Calculated properties

DFT (r2SCAN) run on HfO₂:Y (Pca2₁, 6.25% cation-site substitution, 1.56% of O sites vacant for charge balance), on a (001) polar-phase template at +3% epitaxial strain, in its own energetically favored orientation, one Hf₃₀Y₂O₆₃ quasirandom configuration (remark: not checked against measurements) finished: pseudocubic short-axis length = 4.974 Å, median of the three pseudocubic lattice parameters = 5.197 Å, longest edge of the pseudocubic cell = 5.419 Å
DFT (r2SCAN) run on bare monoclinic HfO2(-111), one impact of a neutral 50 eV Ar atom, incident at 30° from the normal, on a line that passes 0.55 Å from Hf 1.2 Å below the top and 1.68 Å from O 0.6 Å below the top, slab at 0 K (remark: not checked against measurements; one trajectory, not a mean) finished: E_final − E_initial (relaxed slab + outgoing species at rest vs. untouched slab + free projectile) = 3.87 eV
LAK on r²SCAN geometries run on amorphous gallium-zinc oxide (2:1 Ga:Zn), Ga atom (bonded to 5 O; 3.91 Å from the defect) at an O vacancy holding one H (charge +1; as H on metal; the missing O was bonded to 2 Ga and 2 Zn; nearest metals Ga at 1.7 Å, Ga at 2.2 Å, Zn at 2.5 Å, Zn at 2.5 Å and Zn at 2.9 Å) (remark: such values missed their lab check; a learned potential made the glass) finished: ⁷¹Ga QCC (C_Q) = 28.9 MHz
HSE06 on r²SCAN geometries run on a-InGaZnO (In:Ga:Zn = 1:3:6), O atom (bonded to 1 Ga and 2 Zn; 2.95 Å from the defect) at an O vacancy (charge +2; the missing O was bonded to 1 Ga and 2 Zn; nearest metals Zn at 1.8 Å, Ga at 2.4 Å, Zn at 2.5 Å, Zn at 2.7 Å and Ga at 2.8 Å) (remark: such values missed their lab check; a learned potential made the glass; includes a lasting rearrangement of the glass) finished: C_Q(¹⁷O) = -5.67 MHz
rev-vdW-DF2//r²SCAN+rVV10 run on Si₀.₅Ge₀.₅(100) (2×1) reconstruction with one F on each atom of the dimers, etch step F(g) → F (on its neighbour Si), with the surface's Si-Si parted (the first reaction of F• near the Ge-Si back bond of (*Ge)(*Si)(*SiF)GeF), near the site: one Si atom starts bonded to Si at 2.34, Si at 2.37, Si at 2.37, Ge at 2.40 Å, 1.22 nm² cell (remark: not checked against measurements; one random arrangement of the alloy) finished: reaction energy relative to the separated reactants = -3.57 eV
DD-PBE0 run on a-In-Mg-O (In:Mg = 5:1) containing an H_i defect, model 6 (145 atoms/cell) (remark: a learned potential made the glass; not checked against measurements) finished: position of the (+1/-1) defect level below the bottom of the conduction band (energetically most favourable site for each charge, hydride centres only at -1) = -1.13 eV, defect level +1/-1 below EC (positive = below the CBM), with each charge state at its minimum-energy site = -0.74 eV
r²SCAN+rVV10 run on a single W adatom on Pt(111) with a quarter monolayer of N (remark: this method missed its lab check on metal adatoms; the program warned about an electronic state; the added element's arrangement is assumed; one such structure, met by chance) finished: atomic adsorption energy with respect to the isolated atom, once incorporated into or reconstructing the surface = -8.013 eV
DFT (r2SCAN) run on diamond cubic Si (space group Fd3̄m, #227), Fᵢ-Zn_Si associate, M_tot = 2 μ_B at q = +1, M_tot = 1 μ_B at q = 0 (remark: the spin is unsure; one charge would lose its carrier to a band; a real capture probably passes through an excited state; from an extrapolated curve; such barriers missed their lab check, and real ones can be far lower) finished: electron capture barrier from Marcus theory (initial charge state +1) = 2.46 eV, hole capture barrier from Marcus theory (initial charge state 0) = 0.11 eV
r²SCAN+rVV10 run on unsupported (111) thin film of fluorite-structured CeO₂ (Fm-3m) with 5 cation layers, 51 Å² surface cell, 5 HF added to each of the top and bottom faces (remark: not checked against measurements; some molecules are loosely bound and turn easily; sensitive to the arrangement of H) finished: magnitude of the vacuum potential step across the slab = 0.00 eV, shift in bulk-based ionization potential from the bare-slab value (averaged over both surfaces) = 1.37 eV
hybrid DFT (HSE06) run on alpha-quartz SiO₂, C_Si-C_O associate, ground-state configuration in each charge state (remark: not checked against measurements) finished: lowest principal value of the defect elastic dipole, q = +2, Fermi energy at the valence-band maximum (expansion positive) = -19.9 eV, intermediate principal value of the elastic dipole tensor (positive = expansive) for charge state +2, Fermi level at the VBM = -4.4 eV, maximum principal elastic dipole, charge +2, EF − E_VBM = 0 (positive for expansion) = 4.6 eV
r²SCAN-D4//ωB97X-D3(BJ) run on the gas-phase dissociation Pt(MeCp)Me2(NH2) → Pt(MeCp)Me(NH2) + CH3 (remark: not checked against measurements) finished: BDE at 0 K = 1.74 eV
rev-vdW-DF2 run on the reaction RhCl(CO)* → RhCl* + CO* on Rh(211) precovered with 15.0 O per nm², 1.07 nm² cell (remark: this method missed its lab check on clean surfaces' barriers; the surface itself rearranges; the layer rearranges into a higher form than its reference, and a lower one may exist; the search may have missed a lower arrangement of the layer) finished: forward activation barrier from the adsorbed reactant = 2.31 eV
hybrid DFT (HSE06) run on a Si vacancy near the interface of HfO2/SiO2 on Si0.75Ge0.25(001) strained to Si, 1.6 Å into the Si0.75Ge0.25 from interface 4, the lower (001) face of Si0.75Ge0.25 against SiO2, at a site bonded to 4 Si (remark: one site in one model; one charge is only metastable; the defect moves or rebonds away from this site; includes a wider rearrangement of the stack; not converged with the cell's size; this method missed its lab check; includes rebonding) finished: mass-weighted displacement ΔQ between charge states +1 and 0 = 13.3 amu^½ Å
r²SCAN+rVV10//rev-vdW-DF2 run on RhCl3 adsorbed on Al/Rh-terminated RhAl(110) precovered with 15.8 Rh per nm², 1.01 nm² cell (remark: the same calculation in rev-vdW-DF2 missed its lab check on clean surfaces; the surface itself rearranges; it may split as it lands) finished: binding energy to the surface (negative if bound) = -5.70 eV
HSE06 on r²SCAN+rVV10 geometries run on rock-salt BaO with 4 Ca for Ba in 16 formula units, one quasi-random cell, stress-free (remark: not checked against measurements) finished: total energy minus that of 0.75 rock-salt BaO + 0.25 rock-salt CaO = 143.2 meV per formula unit
r²SCAN+rVV10 run on AlN in the flat-layer P6_3/mmc-type hexagonal structure (planarity imposed), with Zn on 8.33% and Sn on 8.33% of cation sites, zero pressure, one Al₄₀Zn₄Sn₄N₄₈ SQS finished: mean atomic charge of Al from Bader analysis = 2.52 e, mean atomic charge of Zn from Bader analysis = 1.15 e, mean atomic charge of Sn from Bader analysis = 2.19 e, mean atomic charge of N from Bader analysis = -2.38 e
r²SCAN+rVV10 run on Fe_3 cluster on monolayer MoTe₂, lowest-lying isomer found, unreacted with the support (remark: this method missed its lab check; an atom lies within the surface; rests on an intact structure that is metastable against reacting with the surface) finished: E_form per atom (vs. bulk metal) = 2.29 eV, average binding energy per atom of the supported cluster, free-atom reference (positive = bound) = 2.60 eV
DFT (r2SCAN) run on MoN (space group Pnma, #62), Be_N center (remark: not checked against measurements; the perfect host can distort, which makes this less sure) finished: E_sol(Be) vs. bulk Be and N₂ = 3.28 eV
optB88-vdW//rev-vdW-DF2 run on H abstraction from adsorbed SiHOC(CH₃)(CHC(CH₃)(O)), giving SiOC(CH₃)(CHC(CH₃)(O))* + H*, on Ir(100) (remark: the same calculation in rev-vdW-DF2 missed its lab check; the barrier may be far too high, as the top wasn't joined to the reactant; no saddle, as the path falls straight to the products) finished: barrier along the proposed path, relative to the adsorbed reactant = 0.63 eV
ωB97M-V/SMD//B3LYP-D4 with no outer waters run on aqueous [CuI2(H2O)]⁻, distorted trigonal planar, singlet finished: orbital energy of the HOMO = -8.089 eV, ε_LUMO (orbital may be diffuse) = 0.728 eV, solvation energy from a continuum solvent model = -217.6 kJ mol⁻¹, μ about the COM = 5.81 D
r²SCAN+rVV10 run on a-InGaZnO₄ with 6.9 surface OH sites per nm², band of the bend of OH bonded to Ga (mixed with the bend of OH bonded to two Zn; the higher in wavenumber of 2 such; one mode per cell) at the reacting site after the step O-H* + AlMe3 → O-AlMe2* + CH4, lateral cell size 1.2 nm² (remark: not checked against measurements; one small patch, and a learned potential made the glass; the product may have lower forms) finished: out-of-plane IR intensity per cell = 2.8 km/mol
PBEsol on r²SCAN+rVV10 geometries run on brookite TiO₂(111) (Pbca, free-standing slab, 4 cation layers), indexing cell 9.2 Å × 5.4 Å × 5.1 Å, H₂O uptake of 4 per 74 Å² per side (remark: the same calculation in r2SCAN+rVV10 missed its lab check) finished: specific surface energy (mean of both faces, relative to the crystal and free H2O at 0 K) = -0.10 J/m^2, adsorption energy per H₂O relative to the bare film (negative if favorable) = -1.139 eV
PBEsol on r²SCAN+rVV10 geometries run on rutile-type TiO₂ with 1 In and 1 V substituted on the Ti sublattice per 16-formula-unit cell, most stable of the configurations tested, unstressed, monoclinic Cm, axes as in ideal rutile with a ≤ b (remark: not checked against measurements) finished: mean Born dynamical charge of titanium in the a direction = 6.04 e, average Born dynamical charge of Ti along b = 6.04 e, mean Z*cc(Ti) = 7.36 e, mean Born dynamical charge of indium in the a direction = 4.05 e, average Born dynamical charge of In along b = 4.05 e, mean Z*cc(In) = 3.94 e
HISS run on beta-Si₃N₄, V_N-C_Si associate, at the N site with 3 Si neighbors (average distance 1.73 Å), spin moment 0 μB in the +1 charge state and 1 μB in the 0 charge state (remark: such values missed their lab check) finished: lattice relaxation energy in charge state +1, starting from the relaxed structure of charge state 0 = 1.27 eV, Huang-Rhys parameter for charge state +1, from the relaxed geometry of charge state 0 = 14, ħΩ (charge +1, +1/0 configuration coordinate) = 89 meV, lattice relaxation energy in charge state 0, starting from the relaxed structure of charge state +1 = 0.95 eV, Huang-Rhys parameter for charge state 0, from the relaxed geometry of charge state +1 = 11, ħΩ (charge 0, +1/0 configuration coordinate) = 80 meV
PBEsol on HSE06 geometries run on wurtzite AlN, V_Al-Sc_Al associate, charge 0, spin 3/2, about Cs symmetry, nucleus: Al with 4 N at 1.86 to 1.89 Å, 3.8 Å from the atom with the most spin, mean of 2 alike finished: quadrupole coupling constant CQ(²⁷Al) = -3.13 MHz, integrated spin magnetization in the atom's Voronoi volume = 0.002 electrons
PBE0-D3(BJ)//ωB97X-D3(BJ) run on gas-phase dissociative ionization e⁻ + Pd(OH)(hfac) → Pd(hfac) + OH⁺ + 2 e⁻, hfac: hexafluoroacetylacetonato (remark: not checked against measurements) finished: thermochemical threshold Eth(0 K) = 15.25 eV
DFT (r2SCAN) run on a-InGaZnO (In:Ga:Zn = 1:4:1), Ga atom (bonded to 5 O; to 4 O without the defect; 3.80 Å from the defect) at interstitial H (charge -1; as H on metal; nearest metals Zn at 1.8 Å, In at 1.9 Å, Ga at 2.9 Å, Zn at 2.9 Å and In at 3.1 Å) (remark: not checked against measurements; a learned potential made the glass; usually not the lowest form at this charge; without the cell's charged background, about 0.2 eV higher per unit of positive charge; with the core hole its sign may differ) finished: initial-state Ga 1s binding energy relative to the average for gallium in the defect-free film = -0.41 eV, initial-state chemical shift of the Ga 1s XPS binding energy from the same atom's defect-free value = -0.30 eV
ωB97M-V/SMD//B3LYP-D4 with 12 explicit outer waters plus a DLPNO-CCSD(T) correction found without them run on H⁺ release from aqueous [Au(C₂H₃N₃)(H₂O)]⁺ to form dissolved [Au(C₂H₃N₃)(OH)], ligand, in any protonation state: 1,2,4-triazole (remark: the same calculation in ωB97M-V/SMD missed its lab check; the method's mean absolute error on like measurements is 1.9 log units) finished: negative base-10 logarithm of the acid dissociation constant at 25 °C = 3.8
HSE06 on r²SCAN geometries run on amorphous gallium-zinc oxide (5:1 Ga:Zn), H atom (no metal; nearest O at 2.62 and 2.70 Å; H at 0.746 Å) at an O vacancy with two H 2.3 and 2.4 Å away (charge +1; as H2; the missing O was bonded to 3 Ga; the metals nearest to the vacant site are Ga at 1.7 Å, Ga at 2.6 Å, Ga at 2.8 Å, Ga at 2.9 Å and Ga at 3.4 Å) (remark: a learned potential made the glass; this form is never the stable one in HSE06) finished: s-projected atomic spin population (PAW sphere) = 0.003 electrons
HSE06 on r²SCAN geometries run on InAlP2 (P-4m2) with Be on 12.5% of the Al sites (1.4×10²¹ cm⁻³), ordered alloy, periodic array of neutral dopants, at the undoped r2SCAN lattice, no spin-orbit coupling (remark: this method missed its lab check) finished: computed shift in bandgap energy from the undoped to the doped crystal (host-like band edges) = -0.055 eV
rev-vdW-DF2 run on CoCp2 adsorbed on bare NiSi(010), in the setting Pnma, whose b is the shortest axis, not dissociated, surface concentration 0.89E14 cm-2 (remark: may include a relaxation of the slab itself; partly dissociated, with a bond stretched by over 18%; the thin slab distorts; the surface is metastable, as it has a lower form; a bond of the surface opens) finished: shortest Co_ads–Si_surf bond distance = 2.29 Å
PBE0-D3(BJ)/SMD//B3LYP-D4 with no outer waters run on the aqueous conversion of [VO(C2H4NO2)(H2O)3]⁺ (distorted octahedral, doublet, ligand bound by 1 amine N and 1 carboxyl O) to [VO(C2H4NO2)(H2O)2]⁺ (square pyramidal, doublet, ligand bound by 1 amine N and 1 carboxyl O), balanced by liquid water; ligand, in any protonation state: glycinate (remark: not checked against measurements) finished: standard Gibbs energy difference (products − reactants) at 25 °C = 5.6 kJ mol⁻¹